LAK on r2SCAN geometries run on amorphous In-Zn oxide (In:Zn = 1:2), In atom (bonded to 6 O and 1 H; to 6 O without the defect; 2.19 Å from the defect) at interstitial H (charge -1; as H on metal; nearest metals Zn at 1.6 Å, In at 2.2 Å, Zn at 2.4 Å, In at 3.1 Å and Zn at 3.1 Å) (remark: such values missed their lab check, which had only other elements; a learned potential made the glass; usually not the lowest form at this charge) finished: indium-115 quadrupolar coupling C_Q = -117 MHz
r2SCAN on HSE06 geometries run on m-HfO2, F–In defect pair (FO–InHf), charge +1, spin 1/2, on the O site with 3 Hf at a mean 2.08 Å, about C1 symmetry, nucleus: O with 2 Hf at 2.14 to 2.26 Å and 1 In at 2.20 Å, with the most spin (remark: in a test radical the isotropic part was over 25% off the all-electron value) finished: ¹⁷O Fermi contact term = -83.1 MHz, axial component of the ¹⁷O hyperfine tensor, (A∥ − A_iso)/2 = -104 MHz
r2SCAN run on gallium nitride GaN, Al–Fe defect pair (AlGa–FeGa), net spin 5 μB at charge 0 and 4 μB at charge -1 (remark: one charge would lose its carrier to a band) finished: ΔQ (0/-1) = 0.87 amu^½ Å, largest shift in atomic position between the relaxed 0 and -1 charge states = 0.08 Å
CCSD(T)//ωB97X-D3(BJ) run on the gas-phase dissociative ionization e⁻ + GaMe3(SMe2) → GaMe3 + Me2S⁺ + 2 e⁻ (remark: not checked against measurements) finished: thermochemical threshold E_th(0 K) = 9.23 eV
r2SCAN run on Ga2O3 (amorphous), O atom (of a hydroxyl; neighbours Ga at 1.86 Å (which has 4 O), Ga at 1.95 Å (5 O); H at 1.009 Å; 1.01 Å from the defect) at interstitial H (charge +1; as a hydroxyl; nearest metals Ga at 2.4 Å, Ga at 2.4 Å, Ga at 2.6 Å, Ga at 2.7 Å and Ga at 3.4 Å) (remark: such values missed their lab check; a learned potential made the glass) finished: NQCC C_Q for ¹⁷O = 5.53 MHz, EFG asymmetry parameter η = 0.57
HSE06 run on Si4O5N2 on (001)-oriented Si, Si dangling bond (backed by three Si, a model of the Pb1 centre) with Al in place of the Si near the interface, 1.1 Å into the Si from interface 2 (remark: one site in one model) finished: net spin magnetic moment in charge state +1 = 1 μB, shortest bond length of the Al atom, to O, charge state +1 = 2.010 Å, IAO partial charge on Al (charge state +1) = 0.24 e, Hirshfeld spin population of the most spin-polarized atom, Al, charge state +1 = 0.50 μB
r2SCAN run on amorphous 3:2:1 indium-gallium-zinc oxide, O atom (bonded to 1 In, 2 Ga and 1 Zn; 3.16 Å from the defect) at interstitial H (charge -1; as H on metal; nearest metals In at 1.8 Å, In at 2.2 Å, Zn at 2.8 Å, In at 3.2 Å and Ga at 3.4 Å) (remark: not checked against measurements; a learned potential made the glass; usually not the lowest form at this charge; without the cell's charged background, about 0.2 eV higher per unit of positive charge; with the core hole its sign may differ) finished: O 1s binding energy shift without final-state effects, relative to the O average in the defect-free film = 0.12 eV, initial-state O 1s core-level shift (CLS) from the same atom's binding energy in the pristine structure = -0.18 eV
PBEsol + harmonic transition-state theory on rescaled r2SCAN geometries and vibrations run on titanium silicide TiSi2 (Fddd, No. 70), diffusion of interstitial I, at rest I takes a site of Si and pushes that atom out, with a the shortest axis and c the longest, in the fastest direction, along [001], under 1 bar each of HI and H2, as if the solution stayed dilute and no compound formed (remark: not checked against measurements; the small cell strains the interstitial, raising its energy; the small cell strains the saddle, raising its energy; one saddle of the network is mostly a move of host atoms, with an assumed prefactor; one hop wasn't confirmed by a DFT saddle, so a barrier may be higher) finished: log₁₀ of the permeability Φ (atoms m⁻¹ s⁻¹) at 100 °C = -84.9, log₁₀ of the permeability Φ (atoms m⁻¹ s⁻¹) at 400 °C = -39.5, log₁₀ of the permeability Φ (atoms m⁻¹ s⁻¹) at 800 °C = -18.4
harmonic transition-state theory on rev-vdW-DF2 run on reaction (CH3)2NNH2* → CH3N(CH2)NH2* + H* on Ru(0001) precovered with 0.6 p-cymene per nm², 1.59 nm² cell, cymene: p-cymene (remark: this method missed its lab check on clean surfaces' barriers; may be too fast, as any rise to the separated fragments isn't counted) finished: base-10 logarithm of the forward reaction rate constant in s⁻¹ at 200 °C = 7.6, base-10 logarithm of the forward reaction rate constant in s⁻¹ at 300 °C = 8.5, base-10 logarithm of the forward reaction rate constant in s⁻¹ at 400 °C = 9.1
r2SCAN run on 4H-CSi, B–vacancy defect pair (BC–VSi), on the hexagonal site of C and the quasi-cubic site of Si, net spin 1 μB at charge -2 and 0 μB at charge -3 (remark: the same atoms are lower as another defect; such values missed their lab check) finished: emission linewidth at 0 K for hole capture by the -3 charge state = 0.33 eV
r2SCAN+rVV10 run on antiparallel-stacked InTe bilayer (GaSe structure) in AbbA/BaaB stacking, sites lettered from the bottom, anions in capitals finished: vdW gap d_vdW (atomic plane to atomic plane) = 3.428 Å, interlayer shear frequency ω_S in the rigid-layer model = 10.9 cm⁻¹, rigid-layer compressional mode frequency = 20.1 cm⁻¹
PBEsol run on (0001) face of beta-Si3N4 carrying 6.0 NH2 sites and 6.0 NH sites per nm², band of the Si-N stretch of NH2 bonded to Si (2 modes per cell) at the reacting site after the step N-H* + SiPh(OMe)3 → N-SiPh(OMe)2* + MeOH, 1.5 nm² cell (remark: not checked against measurements; the product may have lower forms) finished: IR intensity per cell with the field normal to the surface = 21 km/mol
HSE06 (relaxed in HSE06) run on single F-for-O substitution in an amorphous InGaZnO4 model obtained by cooling at 270 K ps⁻¹, mean over sites (remark: a learned potential made the glass; not checked against measurements; the sites that gave a value needn't be typical) finished: Fermi level, counted upwards from the conduction band minimum, at which the ion takes two electrons and parts into a neutral O vacancy and a distant ion (charge +1) = 0.48 eV
DD-PBE0 + transition-state theory with r2SCAN prefactors run on interstitial F in amorphous In-Zn oxide (In:Zn = 1:1), mean over sites (remark: a learned potential made the glass; not checked against measurements; a lower hop is often missed; one hop doesn't show how mobile it is; leaves out hops that are too fast for the theory, which lowers the mean) finished: log10 of the F hopping rate in s⁻¹ over the lowest barrier, charge state -1, at 100 °C = -1.6, log10 of the F hopping rate in s⁻¹ over the lowest barrier, charge state -1, at 250 °C = 2.5, log10 of the F hopping rate in s⁻¹ over the lowest barrier, charge state -1, at 400 °C = 4.7
r2SCAN+rVV10 run on ZrN/Al0.75Y0.25N/ZrN stack in short circuit ((0001)-oriented wurtzite film, N-terminated (111) electrodes), 8 cation planes thick, ordered alloy with zigzag chains of the rarer cation, rock-salt ZrN strained to fit the film, single domain (remark: not checked against measurements) finished: minimum principal strain of the electrode matched to the film (tensile positive) = -0.6 %, upper principal value of the electrode's lattice-mismatch strain when fitted to the film (positive if stretched) = 3.3 %
r2SCAN+rVV10 run on a shorted capacitor of wurtzite Al0.67Sc0.33N (0001) between Mo(110) electrodes, 8 cation planes thick, ordered alloy with zigzag chains of the rarer cation, bcc Mo strained to fit the film, abrupt single-domain model, with Ru in place of the metal of the electrode's first plane at its top interface, polarized away from the top interface (remark: not checked against measurements; an electrode reconstructed) finished: bulk-normalized out-of-plane polarization at the film's midplane = 99 %